DFT results

formula & symmetry & case & functional & result \\
\hline
Ce6WO12 & R-3 & temperature: 300 & Boltzmann equation in r2SCAN & mean width of the phonons, as a share of their frequency, in r2SCAN at 300 K 3.4 %; share of the lattice thermal conductivity that is tunnelling between modes at 300 K by the Boltzmann equation in r2SCAN 12.29 % \\
BiInTe2 & R-3m & temperature: 300 & Boltzmann equation in r2SCAN & mean width of the phonons, as a share of their frequency, in r2SCAN at 300 K 4.7 %; share of the lattice thermal conductivity that is tunnelling between modes in r2SCAN at 300 K 14.35 % \\